Calculated properties

A surface F atom (bonded to 3 Zn; level with the surface's top heavy atom; one of 6 alike) of fluorinated wurtzite ZnO(0001), with 5.6 bridging F per nm² was studied in r²SCAN+rVV10 (remark: the slab has an unscreened polarization field), where its length of the shortest fluorine–zinc bond equals 2.07 Å and its longest F-Zn bond distance equals 2.18 Å.